Compound; Space group; Functional; Mean distance from the Nb site to its 14 nearest neighbours [Å]
Nb₁₆AgAu; #12; r2SCAN meta-GGA; 3.047
HfTiNb₂Si₈; #3; r2SCAN meta-GGA; 2.878